1. nickel oxide (NiO) (P63mc, No. 186), same cell size and shape as ZnO: PBEsol lowest optical phonon at the zone centre (negative if imaginary) 71.66 cm⁻¹
2. Ta-Mo compound TaMo2 (I4/mmm, No. 139): PBE density of states within about 0.2 eV of the Fermi level 0.435 states/eV per atom, mean Fermi velocity 7.656 10⁵ m/s
3. In6NP3Sb2 (P3m1, No. 156), [1-100] axis strained by -2.4%, remaining dimensions unchanged: PET-OMat-S (machine-learned potential) energy relative to the unstrained cell 3.781 meV/atom, uniaxial stress, positive in tension -1.859 GPa
4. ordered PtGe0.25Si0.75 (Cmc21, No. 36), biaxially strained by +0.5% in the (001) plane: r2SCAN longest distance from Pt to its first shell of neighbours 3.052 Å, strain normal to the (001) plane -0.496 %
5. LiH (Fm-3m), +1.6% uniaxial strain along [111], other dimensions held: PBEsol+D3(BJ) energy relative to the unstrained cell 0.617 meV/atom, uniaxial stress, positive in tension 1.766 GPa
6. LiCuS (F-43m): PBEsol bulk modulus 77 GPa
7. ordered Hg0.5Zn0.5Te (P-4m2, No. 115), [110] axis strained by -2.25%, remaining dimensions unchanged: PET-OMat-S+D3(BJ) (machine-learned potential) (remark: without LO-TO splitting) highest zone-center phonon frequency 183 cm-1
8. ordered Sn0.5Si0.5C (P3m1, No. 156): GW (G0W0@PBE) computed band gap 1.63 eV